| Compound | Space group | Theory | Result |
|---|---|---|---|
| sodium lithium indium telluride (NaLiIn2Te4) | I-4 | HSE06 | calculated minimum direct band gap 2.22 eV; calculated E_gap with SO coupling 1.96 eV; calculated minimum vertical band gap in the presence of SOC 1.96 eV |
| C9H14N2O2S2 | P-1 | HSE06 | calculated minimum direct band gap 3.62 eV; calculated E_gap with SO coupling 3.60 eV |
| LiTi2N3 | Immm | HSE06 | calculated minimum direct band gap 1.78 eV; calculated E_gap with SO coupling 1.00 eV |
| Mo3WTe2Se6 | P-6m2 | r2SCAN+rVV10 | calculated minimum direct band gap 0.76 eV; calculated E_gap with SO coupling 0.63 eV |
| VP2O7 | C2/c | HSE06 | calculated minimum direct band gap 4.28 eV |
| mercury vanadium fluoride (Hg2VF8) | C2/m | HSE06 | calculated minimum direct band gap 3.50 eV; calculated E_gap with SO coupling 3.37 eV |
| C14H12O8S4 | P-1 | HSE06 | calculated minimum direct band gap 1.59 eV; calculated E_gap with SO coupling 1.58 eV |
| zinc hafnium chloride (ZnHfCl6) | P-31c | r2SCAN+rVV10 | calculated minimum direct band gap 4.18 eV; calculated E_gap with SO coupling 4.12 eV |
| EuSrGeSe4 | Ama2 | HSE06 | calculated minimum direct band gap 1.91 eV |
| potassium zirconium chloride (KZrCl14) | P1 | HSE06 | calculated minimum direct band gap 1.61 eV |
| manganese chromium fluoride (MnCrF5) | C2/c | HSE06 | calculated minimum direct band gap 3.76 eV |
| Cd2SiAs4 | Pnma | r²SCAN | calculated minimum direct band gap 0.89 eV |
| calcium copper zirconium sulfide (Ca2Cu2ZrS5) | C2/m | HSE06 | calculated minimum direct band gap 1.05 eV; calculated E_gap with SO coupling 0.85 eV |
| WMoTe3Se | P-6m2 | r2SCAN+rVV10 | calculated minimum direct band gap 0.19 eV; calculated E_gap with SO coupling 0.00 eV |
| PbSe2 | Pa-3 | HSE06 | calculated minimum direct band gap 1.22 eV; calculated E_gap with SO coupling 0.32 eV; calculated minimum vertical band gap in the presence of SOC 0.32 eV |
| silver scandium sulfide (AgScS2) | R-3m | r²SCAN | calculated minimum direct band gap 2.08 eV |